Calculated properties

CsNaS2H2 in I4/m / r²SCAN / field gradient Vzz (Cs): 2.82 ×10²¹ V/m² / field gradient's asymmetry (Cs): 0.00 / quadrupole coupling size (Cs): 0.234 MHz / highest NQR line (Cs): 0.050 MHz / field gradient Vzz (Na): -0.67 ×10²¹ V/m² / field gradient's asymmetry (Na): 0.00
Ni16Sc6Si7 G-phase / r²SCAN / field gradient Vzz (Sc): 2.73 ×10²¹ V/m² / field gradient's asymmetry (Sc): 0.00 / quadrupole coupling size (Sc): 14.5 MHz / highest NQR line (Sc): 3.11 MHz
SnK2SeS in P2_1/m / r2SCAN+rVV10 / field gradient Vzz (Sn): -19.2 ×10²¹ V/m² / field gradient's asymmetry (Sn): 0.39 / field gradient Vzz (Se): -24.5 ×10²¹ V/m² / field gradient's asymmetry (Se): 0.62 / field gradient Vzz (S): 10.3 ×10²¹ V/m² / field gradient's asymmetry (S): 0.20
Mg2Rh2Al in P4/mbm / r²SCAN / field gradient Vzz (Mg): 2.01 ×10²¹ V/m² / field gradient's asymmetry (Mg): 0.93 / quadrupole coupling size (Mg): 9.67 MHz / highest NQR line (Mg): 2.59 MHz / field gradient Vzz (Rh): 3.90 ×10²¹ V/m² / field gradient's asymmetry (Rh): 0.35
V2S in P4/nmm / r2SCAN+rVV10 / field gradient Vzz (S): 1.00 ×10²¹ V/m² / field gradient's asymmetry (S): 0.00 / quadrupole coupling size (S): 1.68 MHz / highest NQR line (S): 0.840 MHz
TaSiAs in P4/nmm / r²SCAN / field gradient Vzz (As): 1.92 ×10²¹ V/m² / field gradient's asymmetry (As): 0.00 / quadrupole coupling size (As): 14.4 MHz / highest NQR line (As): 7.21 MHz
hexagonal ZnLiSb / r²SCAN / field gradient Vzz (Li): 0.024 ×10²¹ V/m² / field gradient's asymmetry (Li): 0.00 / quadrupole coupling size (Li): 0.023 MHz / highest NQR line (Li): 0.011 MHz / field gradient Vzz (Zn): 0.81 ×10²¹ V/m² / field gradient's asymmetry (Zn): 0.00
Sc2FeIrGa4 in Amm2 / r²SCAN / field gradient Vzz (Fe): 5.87 ×10²¹ V/m² / field gradient's asymmetry (Fe): 0.36